Simulation summary

crystal  space group  method  remark  theoretical band gap by G0W0, before the exciton [eV]
tetragonal In2S3  -  G0W0 from r2SCAN, before the exciton  -  2.07
Y2Si3O3N4  P21, no. 4  G0W0 from r2SCAN, before the exciton  -  5.34
magnesium cadmium tin sulfide Mg8Cd3SnS12  P1, no. 1  G0W0 from r2SCAN, before the exciton  -  2.84
K2HfF6  C2/c  G0W0 from r2SCAN, before the exciton  -  11.21
sodium vanadium oxide Na3VO4  Pmn21, no. 31  G0W0 from r2SCAN, before the exciton  -  7.04
CsDy(C2O4)(SO4)·H2O  P21/c, no. 14  G0W0 from r2SCAN, before the exciton  4f levels left out  7.31
CdGe2O5  P-1, no. 2  G0W0 from r2SCAN, before the exciton  -  4.18
Ca5Ge3O11  P-1, no. 2  G0W0 from r2SCAN, before the exciton  -  6.22